According to Boltzmann equation in r2SCAN, HfTe₄ [P4/mcc, #124] (remark: without scattering by electrons; metallic, and in good metals electrons carry most of the heat; the lattice part leaves out scattering by electrons, so may be too high) has a Wiedemann–Franz estimate of the electron thermal conductivity in r2SCAN at 300 K of 9.30 W/(m·K), a κL,max/κL,min (r2SCAN, 300 K) of 1.63, a minimum over directions of the r2SCAN lattice thermal conductivity (LTC) at 300 K of 2.46 W/(m·K) and a lattice thermal conductivity (κxx + κyy + κzz)/3 at 300 K (r2SCAN, BTE) of 2.97 W/(m·K).